(111) W surface, thickness t = 15.6 Å / spline MEAM (force field) / surface energy 3.8 J/m^2 [expt.: W (Im-3m): mean surface energy = 2.8 J/m² (solid-vapor surface)]
(11-20) WC-type NbN surface [P-6m2], thickness t = 8.8 Å / DFT-PBE (remark: doubtful: it includes the strain energy of another functional's geometry) / surface energy 3.0 J/m^2
(010) Ta2W2Mo surface [Cm], thickness t = 4.5 Å / DFT (r2SCAN) / surface energy 3.1 J/m^2
(001) pyrite-type CuSe2 surface, thickness t = 6.1 Å / DFT-PBEsol / surface energy 0.3 J/m^2
(11-20) InGaSb2 surface [P3m1], thickness t = 9.1 Å / SCAN (remark: doubtful: it includes the strain energy of another functional's geometry) / surface energy 0.4 J/m^2
(10-10) TaNb2C3 surface [P-3m1], thickness t = 8.2 Å / PET-MAD-S 1.6 (machine-learned potential) / surface energy 3.5 J/m^2
(11-20) ZnFeTe2 surface [P-3m1], thickness t = 6.3 Å / DFT-PBE (remark: doubtful: it includes the strain energy of another functional's geometry) / surface energy 0.5 J/m^2
Li2GaPTe [P4/mmm], (110) surface, 5.1 Å film / DFT-PBEsol (remark: doubtful: it includes the strain energy of another functional's geometry) / surface energy 0.4 J/m^2
(001) TiGeO4 surface [P21/c], thickness t = 7.4 Å / rigid-ion Morse (force field) / surface energy 1.9 J/m^2
(110) TiRuO4 surface [I41md], thickness t = 4.6 Å / MACE-MPA-0 (machine-learned potential) / surface energy 0.9 J/m^2
(010) MgZnO2 surface [Cm], thickness t = 6.6 Å / MACE-MPA-0+D3(BJ) (machine-learned potential) / surface energy 1.5 J/m^2
(11-20) high-pressure rhombohedral KO3Cl surface, thickness t = 5.7 Å / DFT-PBE (remark: doubtful: it includes the strain energy of another functional's geometry) / surface energy 0.1 J/m^2
(111) Au surface, thickness t = 4.7 Å / MACE-MPA-0 (machine-learned potential) / surface energy 0.7 J/m^2 [expt.: Au (Fm-3m): mean surface energy = 1.35 J/m²]
LaPd2Sb2 [P4/nmm], (100) surface, 7.0 Å film / DFT-PBEsol / surface energy 0.9 J/m^2
Pt2Mo-type VNi2 [Immm], (001) surface, 15.0 Å film / revPBE (remark: doubtful: it includes the strain energy of another functional's geometry) / surface energy 2.5 J/m^2
Y2Cl3 [C2/m], (010) surface, 5.8 Å film / DFT-PBE / surface energy 0.6 J/m^2